Computed values

Within rev-vdW-DF2//r2SCAN+rVV10, the reaction H2S(g) → S(surface) + H2(g) on clean Mo(110) surface after uptake of 1.2 S atoms/nm² (periodic surface cell, 0.84 nm² in area) (remark: r2SCAN+rVV10 missed its lab check) is found to have an average ΔE of reaction over the coverage range from zero to the present coverage of -2.99 eV.
Within r2SCAN+rVV10//rev-vdW-DF2, SiH2OH(ads) → SiHOH(ads) + H(ads) on the Ru(10-11) surface (remark: not checked against measurements) is found to have a reaction energy E_rxn, non-interacting separate adsorbates of -0.39 eV.
the reaction Rh(acac)(cod)* → Rh(cod)* + acac* on Rh(111) precovered with 10.2 H per nm² (1.57 nm² cell, acac: acetylacetonate, cod: 1,5-cyclooctadiene) was studied in optB88-vdW//rev-vdW-DF2 (remark: the same calculation in rev-vdW-DF2 missed its lab check on clean surfaces' barriers; DFT didn't follow the whole path; the clean surface's value is doubtful), where its change in transition-state energy from the clean surface, with both energies relative to the gas equals 0.35 eV.
Within r²SCAN, a substitutional nitrogen impurity (N_O) in amorphous In-Ga-Zn-O of composition In:Ga:Zn = 5:1:3 (charge +1, as N bonded to an O, with O bonded to Zn at 1.90 Å, and N bonded to In at 2.14 Å, In at 2.16 Å, In at 2.26 Å) (remark: a learned potential made the glass) is found to have an O–N bond length of 1.500 Å, a largest harmonic vibrational wavenumber with only the defect atoms free to move of 781 cm-1, a Bader charge on that O atom of -0.82 e and a Bader charge on that N atom of -0.90 e.
the gas-phase reaction GeCl4(thf) → GeCl4 + THF (thf: tetrahydrofuran) was studied in ωB97M(2)//PBE0-D3(BJ) (remark: not checked against measurements; a ligand is only loosely held), where its bond dissociation enthalpy at 298 K equals 17.1 kJ/mol.
Within HSE06 on r2SCAN+rVV10 geometries, parallel-stacked bilayer InSe in the AbbA BccB configuration (stacking read from the bottom up, capitals denote anions, perpendicular displacement field D/ε0, positive from bottom to top, ions clamped) (remark: not checked against measurements) is found to have a calculated band gap under an applied electric field of -2 V/nm of 1.813 eV, a calculated band gap under an applied electric field of 0 V/nm of 1.869 eV and a calculated band gap under an applied electric field of 2 V/nm of 1.824 eV.
A C atom (in C3H9Si; bonded to 3 H and Si; one of 3 alike) of reacted SiMe3Cl (split into C3H9Si (on N) and Cl (on Hf)) on aminated m-HfO2(001) (3.8 μ-NH2 nm⁻², 3.8 μ-OH nm⁻²) (θ = 0.95 nm⁻²) was studied in r2SCAN ΔSCF on r2SCAN+rVV10 geometries (remark: not checked against measurements; the surface is metastable, as it has a lower form; other products may be lower), where its C 1s BE shift referenced to C attached to 3 H and one Si in chlorotrimethylsilane vapor equals -1.08 eV, its initial-state part of the C 1s shift (relative to C bonded to 3 H and Si in gaseous SiMe3Cl) equals -0.24 eV and its final-state (screening) part of the C 1s shift (relative to C bonded to 3 H and Si in gaseous SiMe3Cl) equals -0.84 eV.
the pre-reactive complex for the oxidative addition reaction W(CO)5 + HI → WHI(CO)5 in the gas phase (singlet state) was studied in r2SCAN-D4//ωB97X-D3(BJ) (remark: not checked against measurements), where its relative enthalpy at 298 K (vs. separated reactants) equals -74.3 kJ/mol.
dissociative electron capture by gaseous CFClBr2 to give CFBr2 + Cl⁻ was studied in B2GP-PLYP-D3(BJ)//ωB97X-D3(BJ) (remark: not checked against measurements), where its thermodynamic threshold energy at 0 K equals -0.42 eV.
polar orthorhombic ZrO2 (space group 29) with a cation-site Ti fraction of 6.25% (-1% biaxially strained (001) film, disorder represented by a single Zr30Ti2O64 SQS, concerted polarization flip, polar and spacer layers exchanging roles) was studied in r2SCAN+rVV10 (remark: not checked against measurements), where its polarization reversal barrier equals 42.5 meV per formula unit, its energy difference between the reversed and initial states at fixed dopant positions equals 0.0 meV per formula unit and its switched charge density along c divided by two (Ps) equals 57.1 μC/cm².
The reaction O-H* + Hf(OtBu)4 → O-Hf(OtBu)3* + tBuOH (Hf(OtBu)4 = tetrakis(tert-butoxo)hafnium) at a full inhibitor layer of bis(dimethylamino)dimethylsilane (bound by SiMe2(NMe2)2 + H* → SiC4H12N* + C2H7N; 2.1 per nm²) on amorphous SiO2 with 4.1 OH per nm² (1.45 nm² cell, gas at 10 Pa) was studied in transition-state theory on r2SCAN+rVV10 (remark: not checked against measurements; one patch of a glass that a learned potential made; the slab has a lower form; with estimated vibrations), where its base-10 logarithm of the reverse rate coefficient in s⁻¹ at 250 °C equals 6.0 and its log10 γ (γ = reaction probability per collision) at 250 °C equals -16.7.
polar orthorhombic (Pca21) ZrO2 with Y on 6.25% of the cation sites, Ge on 3.12% of the cation sites and compensating vacancies on 1.56% of the O sites (stress-free, one quasi-random Zr29Y2GeO63 cell) was studied in GGA-PBEsol (remark: not checked against measurements), where its calculated Eg (counting any defect levels) equals 3.59 eV.
Within r2SCAN+SOC, Cu3Au-type HfRh3 (remark: not checked against measurements) is found to have a squared Drude plasma energy of 36.7 eV².
substoichiometric polar Pca2_1 ZrO2 with uncompensated oxygen vacancies occupying 6.25% of the O sublattice (Zr32O60 cell relaxed to zero stress, P reversal in 32 f.u., lowest-energy path obtained with no constraints imposed) was studied in r2SCAN+rVV10 (remark: not checked against measurements; the saddle is unconfirmed; its saddle is one of uniform reversal; a path that begins at a vacancy wasn't tried), where its polarization reversal barrier equals 37.7 meV per formula unit.
The band of the scissor of NH2 bonded to Si (2 modes per cell) at the reacting site after the step N-H* + HfCp(NMe2)3 → N-Hf(C5H5)(NMe2)2* + HNMe2 on β-Si3N4(0001) functionalized with NH2 at 6.0/nm² and NH at 6.0/nm² (computational cell 1.5 nm² in area) was studied in rev-vdW-DF2 (remark: such values missed their lab check in r2SCAN+rVV10; the product may have lower forms), where its ω_harm (intensity-weighted mean) equals 1492 cm-1.
An O atom (bonded to 1 In, 1 Ga and 1 Zn; 3.32 Å from the defect) at an O vacancy (charge 0; the missing O was bonded to 3 In and 1 Zn; nearest metals In at 1.5 Å, In at 2.0 Å, Zn at 2.8 Å, In at 2.8 Å and In at 3.3 Å) in a-InGaZnO4 (low density, 5.24 g/cc) was studied in r²SCAN (remark: not checked against measurements; a learned potential made the glass; with the core hole its sign may differ), where its initial-state O 1s core-level shift (CLS) from the mean O binding energy in the defect-free film equals -0.36 eV and its initial-state oxygen 1s core-electron binding energy minus that of the same atom without the defect equals -0.01 eV.
The reaction GeH3SiH3(g) → GeH3* + SiH3* (dissociative adsorption) at two bonded surface atoms (bare Si and bare Si) on otherwise H-terminated Si(110) (simulation box cross-sectional area: 1.25 nm2) was studied in transition-state theory on RPBE//r2SCAN+rVV10 (remark: r2SCAN+rVV10 missed its lab check on barriers; a lower path may exist), where its log10 of the number of barrier crossings per second per free site from the gas at 1 Torr and 400 °C equals -5.3, its log10 of the number of barrier crossings per second per free site from the gas at 1 Torr and 600 °C equals -3.8, its log10 of the number of barrier crossings per second per free site from the gas at 1 Torr and 800 °C equals -2.7 and its log10 of the number of barrier crossings per second per free site from the gas at 1 Torr and 1000 °C equals -2.0.
H_i in a supercell of a-Al2O3 between TiN(001) electrode slabs with an added 5.2 O per nm² (interface 1, 8.4 Å from the electrode's outermost plane, within the amorphous Al2O3, 8.6×10¹³ per cm²) was studied in r²SCAN (remark: one site in one model; a lone defect's would differ; only one void was searched; not checked against measurements), where its defect formation energy, EF set by the metal electrode, μ from the total energy of the H2 molecule equals -0.17 eV.
L10 silver antimony telluride (at the r2SCAN equilibrium geometry) was studied in PBEsol + Boltzmann transport with a constant relaxation time (remark: the same calculation in r2SCAN missed its lab check on Hall coefficients for a constant mean free path; without dispersion, so weakly bound layers or chains may lie too far apart; the lattice has imaginary phonons at 295 K in one or more functionals; the mean Hall coefficient's sign depends on the scattering that is assumed; may not be converged), where its ordinary low-field Hall coefficient RH for B ∥ a at 295 K (negative for electrons) equals -0.778 ×10⁻¹⁰ m³/C, its normal Hall coefficient at 295 K in a weak magnetic field parallel to c (negative for n-type conduction) equals -1.10 ×10⁻¹⁰ m³/C and its direction-averaged ordinary low-field Hall coefficient RH at 295 K (negative for electrons) equals -0.886 ×10⁻¹⁰ m³/C.
Cl at an interstitial site (Cl_i) in osmium monosilicide (OsSi) (No. 221) was studied in LAK + defect scattering theory (remark: not checked against measurements; may not be converged with the cell's size; spin-orbit coupling would change it), where its specific residual resistivity (dilute limit) equals 20.2 μΩ cm per at.%.
An O atom (bonded to C and Sn; one of 2 alike) of gaseous bis(1-dimethylamino-2-methyl-2-propoxo)tin (Sn(dmamp)2) (isolated gas-phase molecule) was studied in r2SCAN ΔSCF on r2SCAN+rVV10 geometries, where its O 1s CEBE (vs. vacuum, calibrated to one measured line) equals 535.19 eV, its O 1s CLS relative to O coordinated to 2 H in an isolated H2O molecule equals -4.71 eV, its ΔBE_initial(O 1s) vs. O bonded to 2 H in H2O(g) equals -1.90 eV and its final-state component ΔE_final of the O 1s shift from O bonded to 2 H in H2O gas equals -2.81 eV.
Within CCSD(T)//ωB97X-D3(BJ), the gas-phase dissociative ionization e⁻ + CoOCl → CoCl⁺ + O + 2 e⁻ (remark: not checked against measurements; a large triples correction) is found to have a thermodynamic threshold energy at 0 K of 13.12 eV.
An O atom (bonded to 2 In, 1 Ga and 1 Zn; 2.76 Å from the defect) at an O vacancy (charge +2; the missing O was bonded to 2 In and 2 Zn; nearest metals Zn at 2.2 Å, In at 2.4 Å, In at 2.5 Å, Zn at 2.7 Å and Ga at 3.4 Å) in amorphous indium gallium zinc oxide with an atomic ratio of In:Ga:Zn = 3:1:1 was studied in HSE06 on r2SCAN geometries (remark: such values missed their lab check; a learned potential made the glass), where its ¹⁷O NMR quadrupolar coupling parameter C_Q equals 3.08 MHz.
The reaction In* + 3 F* + NH3(g) → In vacancy + InF3(NH3)(g) at a top In atom (originally bonded to 3 O and 3 F) on fluorinated In2O3(111) surface of the bixbyite phase at a F coverage of 3.4 nm⁻² (periodic surface cell, 1.78 nm² in area) was studied in r2SCAN+rVV10 (remark: not checked against measurements), where its overall reaction energy, normalised to the number of atoms removed equals 5.09 eV.
Within rev-vdW-DF2, the WHOCl3/W(110) adsorption system (remark: some starts fell apart, so it may be short-lived) is found to have a net Bader charge of the adsorbate of -1.77 e, a ΔΦ (after minus before adsorption) at one adsorbate per 1.14 nm² of 0.37 eV and a harmonic ν_max of the adsorbate of 1456 cm-1.
the (010) surface of θ (C2/m) Al2O3 (bare, lowest termination found) was studied in r2SCAN+rVV10 (remark: not checked against measurements), where its surface energy equals 2.29 J/m².
An O atom (bonded to 1 Ga at 1.90 Å and 2 Hf at 2.01 to 2.05 Å; 0.7 Å into the amorphous HfO2 from the interface) in a stack of non-crystalline HfO2 layer over a non-crystalline InGa3Zn2O8 underlayer was studied in r2SCAN ΔSCF on HSE06 geometries (remark: atoms' shifts narrowly missed their lab check; one small model of the interface; includes this model's interface dipole), where its oxygen 1s binding energy minus its average over the interior of the amorphous InGa3Zn2O8 layer equals 0.10 eV.
Within r2SCAN+rVV10, atomic H adsorbed on Si0.5Ge0.5(100)-(2×1), with one Cl on each dimer atom (θ = 0.82 nm⁻²) (remark: one random arrangement of the alloy; a bond of the surface opens) is found to have a net Bader charge of the adsorbate of -0.66 e, a vacuum-level change caused by the adsorbate of -0.06 eV and an absolute value of the Hirshfeld magnetic moment on the adsorbate of 0.00 Bohr magnetons.
SiCl3OCH(CH3)2/C54-TiSi2(131) (Si/Ti-terminated, axis convention a < b < c) was studied in RPBE//rev-vdW-DF2 (remark: the same calculation in rev-vdW-DF2 missed its lab check), where its surface binding energy of the adsorbate, Eb (negative if bound) equals 0.32 eV and its formation energy relative to CH4(g), H2O(g), SiH4(g), HCl(g) and H2(g) equals 0.08 eV.
rutile TiO2 with 2 Sc for Ti and 1 O vacancy in 12 formula units (lowest arrangement found, stress-free, space group Pm, the ideal rutile cell's axes a ≤ b, single domain at 0 K and fixed strain) was studied in r2SCAN+rVV10 with PBEsol's Born charges and ε∞ (remark: this method missed its lab check; the rutile cell can't hold a distortion that may lower it; the cell is polar, so this may be a frozen ferroelectric's response; undoped rutile TiO2 comes out much too soft), where its average total (electronic + ionic) dielectric constant equals 62.5, its εa(0) equals 54.6, its static relative permittivity along the b axis equals 54.6 and its zero-frequency relative permittivity for E ∥ c equals 78.2.
the gas-phase dissociative electron attachment e⁻ + SeH(OMe) → Se(OMe) + H⁻ was studied in B2GP-PLYP-D3(BJ)//ωB97X-D3(BJ) (remark: not checked against measurements), where its thermodynamic threshold energy at 0 K equals 2.34 eV.
Within RPBE//rev-vdW-DF2, W(CH2)(CH3)5 adsorbed on Si-terminated tetragonal WSi2(112) (remark: the same calculation in rev-vdW-DF2 missed its lab check; some starts fell apart, so it may be short-lived) is found to have a formation energy w.r.t. W(s) + CH4(g) + H2(g) of 7.80 eV.